| compound | space group | system | method | remark | result | measured |
|---|---|---|---|---|---|---|
| CoAsS (cobalt sulfarsenide) | P2_13, cubic | - | r²SCAN | - | hole mass in the heaviest direction 0.57 mₑ; holes' distance to the next band at their edge 0.43 eV; holes' least distance to the next band, among the states near their edge 0.17 eV; distance from the holes' edge to the other spin's 0.00 eV | - |
| α-nickel molybdate | C2/m, monoclinic | - | r2SCAN+U | - | formation energy -1.7 eV/atom | formation enthalpy -1.816 eV/atom (298 K) |
| NiWO4 | P2/c | temperature: 300 | HSE | without scattering by spins | lattice thermal conductivity in its best direction at 300 K by the Boltzmann equation in HSE06 10.50 W/(m K); mean lattice thermal conductivity with one isotope of each element at 300 K by the Boltzmann equation in HSE06 7.83 W/(m K); lattice thermal conductivity along a at 300 K by the Boltzmann equation in HSE06 7.14 W/(m K); lattice thermal conductivity along b at 300 K by the Boltzmann equation in HSE06 5.68 W/(m K); lattice thermal conductivity along c at 300 K by the Boltzmann equation in HSE06 10.50 W/(m K) | - |
| ZrFe3(10-11) surface | P6_3/mmc, hexagonal | - | r²SCAN | - | surface energy 2.4 J/m2 | - |
| AgMg2InSe4 | Cm, monoclinic | - | r²SCAN | - | electronic permittivity by r2SCAN 5.92 | - |
| V4Ru5Zn | P4/mmm, tetragonal | - | r²SCAN | - | bulk modulus 244 GPa | - |
| chalcopyrite copper aluminum diselenide | - | - | r²SCAN | - | lattice thermal conductivity in its best direction at 300 K by the Boltzmann equation in r2SCAN 6.12 W/(m K) | - |
| KDyO2 | R-3m | - | r²SCAN | 4f moments left out | net magnetic moment 0.0 μB/atom | - |
| KCuO | I4/mmm | - | r²SCAN | - | formation energy -1.1 eV/atom | - |
| BaLa2O4 | Pnma, orthorhombic | - | Boltzmann equation in r2SCAN | - | share of the lattice thermal conductivity that is tunnelling between modes at 300 K by the Boltzmann equation in r2SCAN 24.34 %; ratio of the best direction's lattice thermal conductivity to the worst's at 300 K by the Boltzmann equation in r2SCAN 2.04; lattice thermal conductivity in its worst direction at 300 K by the Boltzmann equation in r2SCAN 1.34 W/(m K); mean width of the phonons, as a share of their frequency, at 300 K by the Boltzmann equation in r2SCAN 5.31 %; mean lattice thermal conductivity at 300 K by the Boltzmann equation in r2SCAN 1.86 W/(m K) | - |
| C40 HfSn2 | - | - | linear response in r2SCAN | - | electron-phonon coupling λ 0.36 | - |
| Y12Ni6Pb | Im-3, cubic | - | r²SCAN | the magnetic order is undecided | net magnetic moment 0.1 μB/atom | - |
| Fe7Pd6 | Pbam, orthorhombic | - | r²SCAN | - | largest atomic moment 3.08 μB; magnetisation 1.48 T; size of the spin polarisation at Fermi level 48 %; lead of parallel spins over the best other order 69 meV per magnetic atom | - |
| Ga2GeSe | I-42d, tetragonal | gap: own, wavelength: 2000, height: 310 | r2SCAN with the gap of HSE06, with independent particles | - | highest principal refractive index at 2000 nm 3.49 | - |
| Mg2ZnTe3 | Cmc21 | - | r²SCAN | - | density 4.29 g/cm³; energy above competing phases 12 meV/atom; cohesive energy 2.84 eV/atom | - |
| PbSb2Te4 | R-3m, rhombohedral | - | Boltzmann equation in r2SCAN+rVV10 | - | share of the lattice thermal conductivity that is tunnelling between modes at 300 K by the Boltzmann equation in r2SCAN 18.00 %; ratio of the best direction's lattice thermal conductivity to the worst's at 300 K by the Boltzmann equation in r2SCAN 2.33; lattice thermal conductivity in r2SCAN with dispersion forces at 300 K in the worst direction 0.56 W/(m K); mean width of the phonons, as a share of their frequency, in r2SCAN with dispersion forces at 300 K 3.9 %; mean lattice thermal conductivity at 300 K by the Boltzmann equation in r2SCAN 1.06 W/(m K) | - |